{"formula": "LaRhIn", "sg": "C2/m", "xc": "r²SCAN", "atomic volume [Å³/atom]": 24.1}
{"formula": "GdHICl", "sg": "#186", "xc": "r²SCAN+rVV10", "E_form [eV/atom]": -1.72}
{"formula": "potassium lithium barium bromide (KLiBaBr4)", "sg": "#11", "xc": "r²SCAN+rVV10", "conduction-band density-of-states effective mass [m_0]": 0.56, "effective conduction band density of states (300 K) [per cm³]": 1e+19, "energy offset of the second conduction band from the first [eV]": 0.56, "effective hole mass [m_0]": 1.2, "effective hole mass for density of states calculations [m_0]": 3.1, "effective density of states in the valence band at 300 K [per cm³]": 1.3e+20}
{"formula": "Ca2Au2In3Ga", "sg": "Cm", "xc": "r²SCAN", "shortest Au–Ga bond length [Å]": 2.71, "shortest Au–In bond length [Å]": 2.82, "shortest Ca–Au bond length [Å]": 3.04}
{"formula": "La-Ni-Au compound La4NiAu3", "sg": "#25", "xc": "r²SCAN", "La 5d PDOS per atom integrated over occupied states": 2.2, "mean energy of the filled lanthanum 5d states measured from the Fermi level [eV]": -2.06, "La 4f PDOS per atom integrated over occupied states": 0.2, "mean energy of the filled lanthanum 4f states measured from the Fermi level [eV]": -1.96, "Ni 3d PDOS per atom integrated over occupied states": 8.9, "mean energy of the filled nickel 3d states measured from the Fermi level [eV]": -1.64}
{"formula": "Mg-Rh-Zn compound MgRhZn4", "sg": "#51", "xc": "r²SCAN", "optical reflectivity R at 450 nm [%]": 56, "optical reflectivity R at 550 nm [%]": 56, "optical reflectivity R at 633 nm [%]": 62, "optical reflectivity R at 650 nm [%]": 64}
{"formula": "Ti-Nb-Mo compound TiNb4Mo", "sg": "#164", "xc": "r²SCAN", "color coordinate L*": 79, "color coordinate a*": 1, "b* coordinate in CIELAB colour space": 0.00, "chroma (C*_ab)": 1}
{"formula": "C32H16I2N8Sn", "sg": "#2", "xc": "r²SCAN+rVV10 shifted to the HSE06 gap", "refractive index n (λ → ∞)": 2.48, "high-frequency dielectric constant": 6.16, "index of refraction at 589 nm": 1.20, "long-wavelength Δn": 1.120, "birefringence value (Δn) at λ = 589 nm": 1.115, "direct absorption onset at α = 1 μm⁻¹ [eV]": 1.42}